Calculated properties

We ran PBEsol ΔSCF on r²SCAN+rVV10 geometries on a surface Al atom (bonded to 6 Ni and 2 Al, and to O of the adsorbate; 0.2 Å above the adsorbate-free surface's top heavy atom) beside intact adsorbed MeOH on clean NiAl(110) (adsorbed at a surface density of 1.08 × 10¹⁴ per cm²) (remark: its lab check passed, but had no case like this) and found that its aluminum 2p3/2 core-electron binding energy shift (ΔCEBE) from the same level in the substrate is 0.40 eV.
When a surface Al atom (bonded to 3 O, and to N of the adsorbate; 0.4 Å above the adsorbate-free surface's top heavy atom) beside intact adsorbed benzotriazole on bare α-Al2O3 (0001) substrate (adsorbed at a surface density of 0.73 × 10¹⁴ per cm²) is calculated with r²SCAN ΔSCF on r²SCAN+rVV10 geometries (remark: its lab check passed, but had no case like this), the aluminum 2p3/2 core-electron binding energy shift (ΔCEBE) from the same level in the substrate is -0.39 eV, the initial-state component of the Al 2p3/2 binding energy shift with respect to the substrate line is -0.66 eV and the final-state contribution to the Al 2p3/2 core-level shift relative to the substrate peak is 0.27 eV.
We ran RPBE ΔSCF on r²SCAN+rVV10 geometries on an Al atom (in CH3AlCl; bonded to C and Cl, and to 2 Ru of the surface) of reacted AlMeCl2 (split into CH3AlCl (on Ru) and Cl (on Al and Ru)) on clean RuAl(110) (adsorbed at a surface density of 1.00 × 10¹⁴ per cm²) (remark: not checked against measurements; other products may be lower) and found that its core-level Al 2p3/2 binding-energy shift (relative to Al bonded to C and 2 Cl in gaseous AlMeCl2, after adding the adsorbate-free surface's work function) is -3.90 eV.